crystal, space group, system, method, result
Y2FeIr3, P63/mmc, -, r2SCAN meta-GGA, largest atomic moment 3.10 μB; magnetisation 0.00 T; size of the spin polarisation at Fermi level 0.00 %; lead of parallel spins over the best other order -56.1 meV per magnetic atom
ilmenite SnCdO3, -, -, AFQMC on cohesion (with the RPA's size correction), cohesive energy by AFQMC 4.23 eV per atom; share of the cohesive energy that comes from correlation 47 %
Sc3Co2, R-3, "double counting: fixed, bands: pbesol, kelvin: 600", "PBEsol+DMFT at 600 K with a fixed double counting, paramagnetic", "paramagnet's gap by DMFT 0.0 eV; mass enhancement by DMFT 1.10; electronic heat capacity coefficient γ by DMFT, per formula unit 9.2 mJ/(mol K²); paramagnet's largest lasting local moment along one axis by DMFT 0.10 μB; largest instantaneous local moment along one axis by DMFT 1.39 μB"
glauberite (Na2CaS2O8), -, -, r2SCAN meta-GGA, formation energy -2.16 eV per atom